- fluorite-type Sn2Pt: PBEsol near-Fermi-level density of states (DOS, window half-width ≈ 0.2 eV) 0.338 states/eV per atom, ⟨v_F⟩ 9.043 10⁵ m/s, shear modulus (VRH average) 27.32 GPa, Young's modulus (Voigt–Reuss–Hill average) 75.58 GPa, stiffness matrix element C11 152.0 GPa, stiffness matrix element C12 85.94 GPa
- PdHfSe4 [P2/m]: LDA near-Fermi-level density of states (DOS, window half-width ≈ 0.2 eV) 0.287 states/eV per atom
- CoNiSi2 [P21]: PBEsol near-Fermi-level density of states (DOS, window half-width ≈ 0.2 eV) 0.418 states/eV per atom
- MnP-type NiSi [Pnma], +0.5% biaxial strain in the (001) plane: PBEsol near-Fermi-level density of states (DOS, window half-width ≈ 0.2 eV) 0.260 states/eV per atom, E_strained − E_unstrained 0.558 meV/atom, average of the two in-plane principal stresses (tension taken as positive) 1.522 GPa